Computed values

Q: What does hybrid DFT (HSE06) give for monoclinic Na2CN2 (disodium cyanamide) (C2/m, monoclinic)?
A: The computed E_g^dir is 4.46 eV and the crystal density is 2.18 g/cm^3.

Q: What does r2SCAN+U give for Ac2NiPdO6 (R-3)?
A: The crystal density is 9.29 g/cm^3 and the E_compound − E_competing phases is -51 meV per atom.

Task: estimate the rev-vdW-DF2 result for triclinic ordered Se4I0.5Br0.5 (P1, triclinic).
Answer: heat of formation 0.05 eV per atom

Q: What does hybrid DFT (HSE06) give for tetragonal CuGaSiSe4 (I-4, tetragonal)?
A: The computed E_g^dir is 2.61 eV.

Q: What does DFT (r2SCAN) give for ScNi3BeGa (R3m)?
A: The net magnetic moment μ is 0.00 μ_B/atom.

Q: What does DFT (r2SCAN) give for tetragonal Li3LuBi2 (I-42d, tetragonal)?
A: The volume is 27.1 Å³/atom.

Task: estimate the DFT (r2SCAN) result for KSrNbTcO6 (P4mm).
Answer: largest atomic magnetic moment 1.44 Bohr magnetons, J_s 0.00 T, abs(P(E_F)) 0.0 % and ferromagnetic stabilization energy relative to the lowest competing magnetic order -384 meV per magnetic atom

Q: What does DFT (r2SCAN) give for tetragonal Ta5W2Re (I4/mmm, tetragonal) (non-spin-polarized)?
A: The volume is 16.9 Å³/atom.

Q: What does DFT (r2SCAN) give for monoclinic KLa2OsO6 (P21/c, monoclinic)?
A: The computed E_g^dir is 1.56 eV.

Task: estimate the DFT (r2SCAN) result for monoclinic Li4Ca2O(BO3)2 (C2/m, monoclinic).
Answer: crystal density 2.50 g/cm^3, E_compound − E_competing phases 33 meV per atom and cohesive energy E_c 5.53 eV per atom

Task: estimate the DFT (r2SCAN) result for trigonal AgScP2Se6 (P-31c, trigonal).
Answer: crystal density 4.46 g/cm^3, E_compound − E_competing phases -54 meV per atom and cohesive energy E_c 3.52 eV per atom

Q: What does r2SCAN+D3 give for simple hexagonal graphite (carbon)?
A: The crystal density is 2.15 g/cm^3, the E_compound − E_competing phases is 10 meV per atom and the density of states at the Fermi energy is 0.01 per eV per atom.
Experiment gives C (phase not stated) a density of 3.5 g/cm³ (293 K, higher of two allotrope values).

Q: What does hybrid DFT (HSE06) give for monoclinic Bi2TcO5 (C2/c, monoclinic)?
A: The computed E_g^dir is 2.44 eV and the crystal density is 9.05 g/cm^3.

Task: estimate the GW (G0W0@r2SCAN) result for monoclinic Na3LuSnO5 (C2/m, monoclinic) (start: r²SCAN).
Answer: computed band gap E_g 5.30 eV

Q: What does hybrid DFT (HSE06) give for Rb2PbCl6 (Fm-3m)?
A: The computed E_g^dir is 2.29 eV.

Task: estimate the r2SCAN+U result for triclinic Hg2FeWO6 (P-1, triclinic).
Answer: largest atomic magnetic moment 3.89 Bohr magnetons, J_s 0.00 T and ferromagnetic stabilization energy relative to the lowest competing magnetic order -14 meV per magnetic atom

Q: What does DFT (r2SCAN) give for YTiB4 (Pbam)?
A: The volume is 10.6 Å³/atom.

Task: estimate the DFT (r2SCAN) result for monoclinic Na3Tl3Pb2F10 (C2/m, monoclinic).
Answer: heat of formation -2.42 eV per atom

Q: What does r2SCAN+U give for orthorhombic Li2VO3 (Fddd, orthorhombic)?
A: The crystal density is 3.67 g/cm^3 and the E_compound − E_competing phases is 31 meV per atom.

Q: What does DFT (r2SCAN) give for L12 ScIr3?
A: The heat of formation is -0.66 eV per atom.

Q: What does PET-OMat, harmonic (on a structure that the potential relaxed and DFT didn't) give for orthorhombic KBe4AsSe3 (Amm2, orthorhombic)?
A: The lowest Γ-point optical phonon frequency from a machine-learned potential (negative if imaginary) is 62 cm-1, the highest zone-centre mode wavenumber from an ML force field neglecting LO/TO splitting is 599 cm-1, the lowest phonon frequency at cell-doubling wavevectors from a machine-learning potential (negative if imaginary) is 19 cm-1, the frequency of the most unstable phonon mode with a machine-learned interatomic potential (negative, or 0 if all modes are stable) is 0 cm-1, the maximum phonon frequency (machine-learning potential) is 602 cm-1 and the ⟨ω_ph⟩ (ML potential) is 266 cm-1.

Q: What does DFT-PBE give for LiVMoO6 (Cm)?
A: The net magnetic moment μ is 0.00 μ_B/atom.

Q: What does DFT (r2SCAN) give for tetragonal KVSb (P4/nmm, tetragonal)?
A: The heat of formation is -0.37 eV per atom.

Task: estimate the DFT (r2SCAN) result for orthorhombic Eu2ZnSb2 (Pmmn, orthorhombic).
Answer: heat of formation -1.00 eV per atom

Q: What does r2SCAN+rVV10 give for Sr(OH)2·H2O (Pc)?
A: The lowest Γ-point optical vibrational wavenumber is 50 cm-1 and the top of the phonon spectrum at Γ with the LO–TO correction applied is 3748 cm-1.

Q: What does hybrid DFT (HSE06) give for orthorhombic magnesium silicon nitride?
A: The computed band gap E_g is 5.55 eV.
Experimentally, it has a band gap of 5.6 eV (X-ray emission and absorption).

Task: estimate the r2SCAN+rVV10 result for cotunnite-type stannous chloride (Pnma, orthorhombic).
Answer: crystal density 4.01 g/cm^3, E_compound − E_competing phases -231 meV per atom and cohesive energy E_c 3.25 eV per atom
In experiments on SnCl2 (Pnma), the density is 3.9 g/cm³ (orthorhombic) and the cohesive energy is 3.13 eV per atom (heats of formation).

Q: What does DFT (r2SCAN) give for CoBe5 (F-43m)?
A: The volume is 8.0 Å³/atom.

Q: What does r2SCAN+U give for triclinic Mn3V3O10 (P-1, triclinic) (remark: the magnetic order is undecided)?
A: The net magnetic moment μ is 0.00 μ_B/atom.

Task: estimate the hybrid DFT (HSE06) result for cubic Cs2NaAlF6 (Fm-3m, cubic).
Answer: computed band gap E_g 9.37 eV

Task: estimate the DFT (r2SCAN) result for Sc4B3C4 (Cmmm).
Answer: shear modulus 52 GPa and elastic modulus 140 GPa

Q: What does DFT (r2SCAN) give for Lu3BiO3 (Imm2)?
A: The computed band gap E_g is 0.56 eV.